First-principles data

formula; system; method; remark; bond length d(In-C) [Å]; In(adsorbate)-Cl(surface) bond distance [Å]; In(adsorbate)-Si(surface) bond distance [Å]; height z (z = 0 at the top heavy atom of the adsorbate-free surface) [Å]
dimerized (100) surface of Si0.5Ge0.5 with (2×1) periodicity and one chlorine atom adsorbed on each dimer atom; "In atom (in CH3In; bonded to C, and to Cl and Si of the surface) of reacted InMe3 (split into CH3ClIn (with Cl from the slab, on Si) and C2H6 (with no bond to the surface)), adsorbed at an areal density of 0.82/nm²"; r2SCAN+rVV10; "one random arrangement of the alloy; other products may be lower"; 2.14; 2.37; 2.62; 0.7